According to DFT-r2SCAN, MoTaCN (P-6m2) has a near-Fermi-level density of states (DOS, window half-width ≈ 0.4 eV) of 0.460 states/eV per atom. At the DFT-PBEsol level, a (10-10)-oriented surface of diplatinum silicide (P-62m) (16.9 Å film) shows a surface energy per unit area of 1.78 J m⁻².